DFT results

We ran HSE06 on the (010) surface of Sr3In4Ge2 (C2/m) (4.6 Å film) and found that its density of states within about 0.2 eV of the Fermi level is 0.651 states/eV per atom. We ran r2SCAN on the (100) facet of Ti2WGe2 (P4/mbm) (13.2 Å thin film) and found that its work function is 4.32 eV. When HfTaS2Se2 (C2/m) is calculated with rVV10 (remark: without LO-TO splitting), the top optical phonon is 314 cm-1. When the Co_Mn defect in Li2MnBr5 (Cm) (substituted fraction x = 1/4) is calculated with r2SCAN+rVV10, the substitution energy is 2.24 eV. When YScB4 (P6/mmm) is calculated with r2SCAN, the density of states within about 0.4 eV of the Fermi level is 0.287 states/eV per atom. We ran PET-OMat-S (machine-learned potential) on Sr6AlSb2 (P-62m) and found that its energy of formation is -0.61 eV/atom. When Y substituting for Ti (site 3 of 3) in Ba2Ti6O13 (C2/m) (1 in 12) is calculated with HSE12, the density of states within about 0.4 eV of the Fermi level is 0.065 states/eV per atom. We ran GAM on the (100) facet of ErPdAsP (P4/nmm) (3.9 Å thin film) and found that its net moment is 0.57 μB/atom. When the O_N defect in Ga4NAs2Sb (I-4) (substituted fraction x = 1/4) is calculated with optPBE-vdW (remark: doubtful: it includes the strain energy of another functional's geometry), the substitution energy is -1.96 eV. We ran HSE06 on the (001) facet of CaNi4Sn6 (I-42m) (9.4 Å thin film) and found that its theoretical band gap is 0.00 eV. When the neutral H_i defect in Hf6O (R-3) (periodic cell with 28 atoms) is calculated with HSE06, the density of states within about 0.4 eV of the Fermi level is 0.384 states/eV per atom. When the (10-10) facet of BaMgAu2 (R-3m) (8.1 Å thin film) is calculated with HSE06, the density of states within about 0.2 eV of the Fermi level is 0.410 states/eV per atom. When the (110) facet of NbPtSi (Pnma) (4.9 Å thin film) is calculated with HSE06 (remark: doubtful: it includes the strain energy of another functional's geometry), the surface energy is 2.28 J/m2. We ran r2SCAN on the (110) facet of cobalt monoboride (Pnma) (3.9 Å thin film) and found that its net moment is 0.34 μB/atom. When Pt7Cu (Fm-3m) is calculated with LDA, the density of states within about 0.4 eV of the Fermi level is 1.195 states/eV per atom. We ran N12 on LaYP2 (P4/mmm) and found that its density of states within about 0.4 eV of the Fermi level is 0.135 states/eV per atom. We ran MACE-MPA-0 (machine-learned potential) on the (010) surface of Ba2SiO4 (P21/m) (14.2 Å film) and found that its surface energy is 0.61 J/m2. We ran r2SCAN on the (010) facet of HgSn3SbAs (P21/m) (8.2 Å thin film) and found that its work function is 4.28 eV. We ran rVV10 on the neutral V_Br defect (next to 1 Cu) in CuZrBr6 (C2) (periodic cell with 32 atoms) and found that its theoretical widest gap near the Fermi level is 1.603 eV and its theoretical gap between filled and empty levels is 0.000 eV. When B substituting for C in monoclinic BaCO3 (P21/m) (1 in 8) is calculated with PBEsol, the net spin moment of the cell is 0.980 μB and the largest spin moment on one atom is 0.187 μB. We ran rVV10 on a sheet of SbAsTe3 (Pnma) (2 layers) and found that its cleavage energy is 0.48 J/m2. When the (110) facet of NbVFe2 (P4/mmm) (5.9 Å thin film) is calculated with r2SCAN (remark: doubtful), the density of states within about 0.2 eV of the Fermi level is 0.939 states/eV per atom, the spin polarisation near the Fermi level is -15.42 % and the largest spin moment on one atom is 2.226 μB. When Ca5In (P-1) is calculated with HISS, the theoretical band gap is 0.00 eV. We ran r2SCAN+rVV10 on AlGeSe (C2/m) and found that its theoretical band gap is 1.07 eV. When the Mo_Ti defect (site 1 of 2) in ordered Hf0.5Ti2.5NbN4 (I4/mmm) (substituted fraction x = 1/10) is calculated with r2SCAN, the substitution energy is 3.12 eV. When the Cl_S defect (site 2 of 7) in TiSn3S7Te (P3m1) (substituted fraction x = 1/21) is calculated with MS-B86bl (remark: doubtful: it includes the strain energy of another functional's geometry), the substitution energy is 0.01 eV. When the Sn_In defect in Pd2InSb (P-6m2) (substituted fraction x = 1/8) is calculated with optB88-vdW, the density of states within about 0.4 eV of the Fermi level is 0.492 states/eV per atom. When Se substituting for S (site 7 of 10) in Ta3NbMoS10 (Cm) (1 in 30) is calculated with r2SCAN+D3(BJ), the lattice constant a is 5.712 Å, the lattice constant b is 3.298 Å, the lattice constant c is 30.53 Å, the mean distance from the doped site to its 3 nearest neighbours is 2.587 Å and the change in volume per atom is 0.458 %. When a (11-20) surface slab of Ta4SnC2P (~8 Å thick, indexed on the ordered crystal's axes, outermost Sn replaced by Ge) is calculated with PBEsol, the mean distance to the nearest neighbour is 2.260 Å, the height between the outermost atoms is 6.861 Å and the distance from a replaced site to the nearest atom of the rest of the film is 2.803 Å. When the (100) surface of Cs2CuMnCl6 (I4/mmm) (7.2 Å film) is calculated with r2SCAN+rVV10, the largest spin moment on one atom is 3.986 μB. We ran PBEsol on the (10-10) facet of IrPd2Te6 (P-31m) (6.2 Å thin film) and found that its density of states within about 0.2 eV of the Fermi level is 0.719 states/eV per atom. When the neutral C_i defect in Ni2H (P-3m1) (periodic cell with 27 atoms) is calculated with PBEsol+DMFT, the largest lasting moment of a d shell in the paramagnet is 0.159 μB and the largest instantaneous moment of a d shell is 1.020 μB.